1. Σ17 (410)[001] symmetric tilt grain boundary in fluorite CoSi2: GGA-PBEsol (remark: not checked against measurements; may include another fault beside the boundary; a lower structure may exist) work of separation 3.59 J/m²
2. the gas-phase silylation Rh(acac)(cod) + SiH4 → Rh(SiH3)(cod) + Hacac, Hacac: acetylacetone (enol), acac: acetylacetonate, cod: 1,5-cyclooctadiene: ωB97M-V//ωB97X-D3(BJ) Eckart tunneling factor at the highest transition state (100 °C) 1, Eckart tunneling factor at the highest transition state (200 °C) 1, Eckart tunneling factor at the highest transition state (300 °C) 1, Eckart tunneling factor at the highest transition state (400 °C) 1
3. first transition state in the aqueous cleavage of the Si-Cl bond of SiCl2(OH)-Cl by water, 3 further explicit waters, in pure water, associative path; at this point: Si-O forms: ωB97M-V/SMD//B3LYP-D4 Si-Cl Wiberg bond order (bond to the leaving group) 0.83, intrinsic atomic orbital charge on the central Si 1.40 e, intrinsic atomic orbital charge on the leaving Cl -0.35 e, Si-O Wiberg bond order (forming bond) 0.19
4. β-Si3N4(10-10) with 4.5 NH2 and 4.5 NH per nm², etch step (*N)3Si(NH2) + HF(g) + NH3(g) → (*N)3SiF + NH3(g) + NH3(g) (HF replacing NH2, with NH3 as the proton's relay), 1.32 nm² cell: HSE06-D3(BJ)//r²SCAN+rVV10 (remark: not checked against measurements) co-adsorption energy of both molecules before reaction (negative if bound) -1.38 eV, reaction energy (from the separated reactants to the separated products) -0.88 eV, reaction energy (from the separated reactants to the separated products, at the best site found) -1.01 eV, reaction energy (from the separated reactants to the adsorbed products, before desorption) -1.64 eV, desorption energy of both gaseous products 0.75 eV